Compound & Space group & Case & Functional & ΔH$_f$ [eV atom⁻¹] & experiment \\
\hline
Al2 Co1 Ga1 & Cm & spin-paired calculation & r²SCAN & -0.32 & - \\
H7 Li10 Rh2 & Pmm2 & - & r²SCAN & -0.32 & - \\
TaVS2 & P63/mmc & - & r²SCAN+rVV10 & -1.06 & - \\
O1 Pb1 Rb3 & R$\bar{3}$m & - & r²SCAN+rVV10 & -0.72 & - \\
B22 C7 & P1 & - & r²SCAN & -0.08 & - \\
Bi1 Ga1 O3 & R3c & - & r²SCAN & -1.65 & - \\
O7 Sb2 Sn1 & C2/c & - & r²SCAN+rVV10 & -1.63 & - \\
Al8 Fe4 Nb1 & I4/mmm & - & r²SCAN & -0.30 & - \\
Hg2 O1 S1 & P2$_1$/c & - & r²SCAN+rVV10 & -0.56 & - \\
Mn & P4$_1$32 & - & r²SCAN & 0.02 & formation enthalpy 2 kJ/mol (β, 298 K) \\
Au2 Tc1 Tl5 & P321 & - & r²SCAN & 0.03 & - \\
Au1 Hf2 V1 & P4/nmm & - & r²SCAN & -0.32 & - \\
Ca3 Sb1 & I4/mmm & - & r²SCAN & -0.74 & - \\
Bi1 La1 O5 Ru1 & P2$_1$/c & - & r²SCAN+rVV10 & -2.07 & - \\
Li1 Mo1 S2 & P$\bar{1}$ & - & r²SCANh & -1.16 & - \\
Hg1 Sr1 & Pm$\bar{3}$m & - & r²SCAN & -0.58 & - \\
monoclinic WO2 & P21/c & - & r²SCAN+rVV10 & -2.14 & formation enthalpy -562.8 kJ/mol \\
Ba1 Co2 Ge1 O6 & I4/mmm & - & r²SCAN+U & -1.63 & - \\
O4 Re1 Ti1 & Cmmm & - & r²SCAN & -2.41 & - \\
Cu5 O4 Ru1 & C2/c & - & r²SCAN & -0.53 & - \\
Cs4ON10 & C2 & - & r²SCAN+rVV10 & -0.35 & - \\
Pr1 Pt1 Si1 & P6$_3$/mmc & - & r²SCAN & -1.20 & - \\
Ba1 Pb1 Sn1 & P2/m & - & r²SCAN+rVV10 & -0.68 & - \\
Li4 O3 & Pnma & - & r²SCAN & -1.63 & - \\
Ge1 Mg1 Ni1 O4 & Imma & - & HSE & -1.98 & - \\
F1 Fe1 Li1 O4 S1 & C2/c & - & r²SCAN+U & -2.02 & - \\
Ti6Ge & C2/m & no spin & r²SCAN & -0.20 & - \\
Ca1 Sc2 Si2 & P2/c & - & r²SCAN & -0.70 & - \\
Co8 In5 Rh2 Ti5 & I4/mmm & - & r²SCAN & -0.37 & - \\
La2 Ni1 O6 Sn1 & P2$_1$/c & - & HSE & -2.62 & - \\
La2Co7 & R-3m & - & r²SCAN & 0.06 & - \\
IrPtSnSiSb & P21 & - & r²SCAN+rVV10 & -0.47 & - \\